Computed values

With r2SCAN, we obtain for LiHg2AlO4 (Pma2) a formation energy of -1.6 eV per atom.